α-quartz SiO2 [P3221], (10-10) surface, 11.4 Å film / HSE06 (remark: doubtful: the cell's symmetry or starting geometry may have kept it from a lower structure) / E$_{vac}$ − E$_{VBM}$ 8.51 eV; vs lab value: SiO2 (amorphous): ionisation energy 9.4 eV
ZrGeO4 [I-4m2], (100) surface, 5.8 Å film / PBEsol / E$_{vac}$ − E$_{VBM}$ 6.36 eV